Calculated properties

Zn at the Σ11 (113)[1-10] symmetric tilt grain boundary in bcc Mo, one solute atom per 0.99 nm²
functional: DFT (r2SCAN)
remark: not checked against measurements
surface segregation energy from a substitutional site in bulk Mo, solute at its most stable site on either fracture surface (negative if bound): -1.60 eV

a-InGaZnO4 functionalized with OH at 6.9 groups/nm², O atom (in a molecule with no bond to the surface; bonded to C; one of 6 alike) of intact adsorbed Mo(CO)6, 0.86 nm⁻² coverage
functional: r2SCAN ΔSCF on r2SCAN+rVV10 geometries
remark: not checked against measurements; one small patch, and a learned potential made the glass; the surface is metastable, as it has a lower form
ΔEB(O 1s) vs. O bonded to C in gas-phase molybdenum hexacarbonyl: -1.09 eV
initial-state part of the O 1s shift (relative to O bonded to C in gaseous hexacarbonylmolybdenum): -0.32 eV
final-state (screening) part of the O 1s shift (relative to O bonded to C in gaseous hexacarbonylmolybdenum): -0.77 eV

otherwise clean Si(001)-2×1 with a top layer of Ge, reaction C3H7* → H* + C3H6(g) (β-hydride elimination; the group's β H atom goes to a surface Ge atom that is two bonds from its site) at the two atoms of one dimer (Ge-C3H7 and Ge-H), simulation cell of area 2.36 nm²
functional: transition-state theory on HSE06-D3(BJ)//r2SCAN+rVV10
remark: not checked against measurements; a spin crossing wasn't calculated; a state with two lone dangling bonds may have a lower, spin-polarized form; the products lie above the transition state
decadic logarithm of the unimolecular rate constant in s⁻¹ for barrier crossing at 400 °C: 0.6
decadic logarithm of the unimolecular rate constant in s⁻¹ for barrier crossing at 600 °C: 3.4
decadic logarithm of the unimolecular rate constant in s⁻¹ for barrier crossing at 800 °C: 5.2
decadic logarithm of the unimolecular rate constant in s⁻¹ for barrier crossing at 1000 °C: 6.5

monoclinic HfO2 (P21/c), Ta on Hf's site next to Zr on Hf's site, charge -1, spin 1, about C1 symmetry, nucleus: Hf with 7 O at 2.06 to 2.25 Å, 3.39 Å from the atom with the most spin
functional: r2SCAN on HSE06 geometries
remark: hardly checked against measurements for such a metal; the isotropic part lacks core polarization
¹⁷⁷Hf Fermi contact hyperfine interaction: 7.60 MHz
dipolar ¹⁷⁷Hf hyperfine coupling constant T (A∥ = a_iso + 2T): -0.21 MHz

single indium adatom on a bare AlN(10-10) surface
functional: transition-state theory on HSE06//r2SCAN+rVV10 with r2SCAN+rVV10's prefactor
remark: the same calculation in r2SCAN+rVV10 missed its lab check on barriers
hopping rate per path in the easiest direction at 25 °C: 4e+09 s⁻¹
hopping rate per path in the easiest direction at 100 °C: 1.3e+10 s⁻¹
hopping rate per path in the easiest direction at 250 °C: 5.3e+10 s⁻¹

N3≡Ga• dangling bond near the SiO2/GaN polar-face interfaces, 0.7 Å into the GaN from interface 1, the Ga face, (0001), of GaN against SiO2, total charge 0, reaction: among the atoms of Ga-F + H2O, a step that breaks Ga-O, Ga-F and O-H and forms Ga-O, Ga-O and F-H
functional: r2SCAN+rVV10
remark: one path at one site in one model; an end point may not be fully relaxed; may include a change elsewhere in the stack; not checked against measurements
initial-state energy EIS referenced to the isolated neutral passivated dangling bond and H2O(g): -1.78 eV

aqueous Sn-O scission with H2O2 as the etching species (no O-O cleavage, SnF3-OSn(OH)3 cluster for SnO2), 3 additional explicit waters, etchant concentration 1 mol/L, via initial coordination of the entering group to the metal
functional: ωB97M-V/C-PCM//B3LYP-D4
remark: this method missed its lab check; includes the metal's uptake of water; the metal may hold too few waters; forms with a further bridge, which can be much lower, were left out
Gibbs energy ΔG of the post-reactive complex relative to the reactants at infinite separation (25 °C): -119.0 kJ mol⁻¹

(001)Si/Al2O3 structure, Al atom (bonded to 4 O at 1.77 to 1.87 Å and 1 P at 2.64 Å; bonded to the added P; 1.5 Å into the amorphous Al2O3 from the interface) at a Si dangling bond (backed by two Si and one O) with P in place of the Si (charge -2; 0.5 Å into the Si from the interface) in a stack
functional: PBEsol ΔSCF on HSE06 geometries
remark: atoms' shifts narrowly missed their lab check; one small model of the interface; includes a wider rearrangement of the stack; the defect has rebonded away from its first site; the frozen core made Al's shifts 12% off in test molecules
Al 2p binding energy shift relative to the average inside the defect-free amorphous Al2O3: -1.96 eV
Al 2p initial-state shift with respect to the average binding energy in the interior of the amorphous Al2O3 without the defect: -1.29 eV
core-hole screening part of the aluminum 2p XPS peak shift from the mean position inside the defect-free amorphous Al2O3 layer: -0.67 eV

Si-Ge bond oxidation by H2O2 + F⁻ (aqueous, SiGe cluster model Si(GeH3)2(OH)-GeH3), stepwise oxidation by 1 molar preassociated etchant with 3 added explicit waters
functional: ωB97M-V/C-PCM//B3LYP-D4
remark: this method missed its lab check; ωB97M-V's barriers for Ge and SiGe are far above those from measured etch rates
ΔG‡ at 25 °C (maximum rise in G from the reactants or any prior minimum): 65.9 kJ mol⁻¹
log10 k (Eyring, per bond, k in s⁻¹, 25 °C, 1 M preassociated etchant): 1.2

TaSi2 (P6222), C40 structure, in tension along [2-1-10], other stresses relaxed
functional: DFT (r2SCAN)
transverse strain ε⊥ orthogonal to [0001] and the load under an applied tensile strain of 15%: -1.5 %
transverse strain ε⊥ orthogonal to [0001] and the load under an applied tensile strain of 17.5%: -1.5 %
transverse strain ε⊥ orthogonal to [0001] and the load under an applied tensile strain of 20%: -1.6 %
transverse strain ε⊥ orthogonal to [0001] and the load under an applied tensile strain of 22.5%: -1.5 %

HZO (HfZrO4) (#7), La(Hf)–Al(Hf) pair, polar orthorhombic phase, Hf and Zr in alternate (001) planes, charge -1, spin 1/2, about C1 symmetry, nucleus: Hf with 7 O at 2.08 to 2.20 Å, 3.55 Å from the atom with the most spin
functional: hybrid DFT (HSE06)
remark: this charge is never the stable one; the isotropic part lacks core polarization
¹⁷⁷Hf Fermi contact hyperfine interaction: -10.8 MHz
dipolar ¹⁷⁷Hf hyperfine coupling constant T (A∥ = a_iso + 2T): 0.35 MHz

amorphous ternary oxide containing indium and zinc in a mole ratio of 5 to 1, O atom (bonded to 2 In and 1 Zn at 1.85 to 2.15 Å), quenched structure 4, no defects
functional: DFT (r2SCAN)
remark: such values missed their lab check; a learned potential made the glass
oxygen-17 quadrupolar coupling C_Q: 3.57 MHz
asymmetry parameter of the nuclear quadrupole interaction: 0.41

zinc-blende aluminum antimonide, point defect O(i), neutral charge state
functional: DFT (PBEsol)
remark: from a small supercell, whose images affect the defect strongly; rough, as an atom is too loosely held to be harmonic
on-site spring constant k_min of oxygen in the most compliant direction: 0.4 eV/Å²
intermediate principal on-site spring constant k_mid of oxygen: 2.9 eV/Å²
on-site spring constant k_max of oxygen in the direction of greatest stiffness: 40.9 eV/Å²

an O vacancy with added F near the interface of amorphous HfO2 on amorphous Al2O3, 5.5 Å into the amorphous HfO2 from interface 1
functional: DFT (r2SCAN)
remark: one site in one model; a lower structure may be missing; includes a wider rearrangement of the stack; not checked against measurements
energy to release F to an interstitial site 5.2 Å into amorphous HfO2, Fermi level at the VBM of amorphous HfO2: 1.03 eV
binding energy of F relative to interstitial F at 5.2 Å into the amorphous HfO2, positive for bound, EF at the a-HfO2 midgap: 1.03 eV

gas-phase dissociative electron attachment e⁻ + InCl2(NEtMe) → InCl2⁻ + NEtMe
functional: CCSD(T)//ωB97X-D3(BJ)
remark: not checked against measurements
reaction threshold energy from thermochemistry at 0 K: -0.86 eV

diamond cubic silicon, Cr(i)–In(Si) pair, charge +1, spin 2, about Cs symmetry, nucleus: Si with 4 Si at 2.32 to 2.36 Å, 4.84 Å from the atom with the most spin, mean of 2 alike
functional: r2SCAN on HSE06 geometries
∫(ρ↑ − ρ↓) dV over the atom's Voronoi cell: 0.008 electrons